First-principles data

SnSiO4 (C2, no. 5) (+3% [001] uniaxial strain, lateral dimensions fixed) was studied in PBE (remark: doubtful), where its m_h* (harmonic average over directions) equals 6.589 mₑ.
Within PBE, YNbO4 (P-4m2, no. 115) is found to have a m_h* (harmonic average over directions) of 1.464 mₑ.